Na2ThP2 (space group P63/mmc) | DFT-r2SCAN | net magnetization 0.00 μB per atom